DFT results

a slab model of the tetragonal Hf0.5Zr0.5O2 (112) surface (P42/nmc, free-standing, 8 cation layers) (cations ordered in alternating Hf and Zr planes, 1 HCl added to each face of the 37 Å² surface cell, Miller indices for a 3.6 × 3.6 × 5.2 Å cell) was studied in r²SCAN+rVV10 (remark: not checked against measurements; it may have no barrier to the lower form; only metastable), where its surface energy γ (mean of both faces, relative to the crystal and free HCl at 0 K) equals 0.79 J/m², its E_rel w.r.t. monoclinic P21/c bulk and HCl(g) at 0 K equals 321.8 meV per cation and its E − E_min (E_min: lowest energy found for this film) equals 69 meV per cation.
Within PBEsol on r²SCAN+rVV10 geometries, a slab model of the tetragonal ZrO2 (101) surface (P42/nmc, free-standing, 5 cation layers) (hkl in the 3.6 × 3.6 × 5.2 Å cell setting, 3 NH3/45 Å² adsorbed on each face) (remark: not checked against measurements) is found to have a surface energy γ (mean of both faces, relative to the crystal and free NH3 at 0 K) of 0.27 J/m².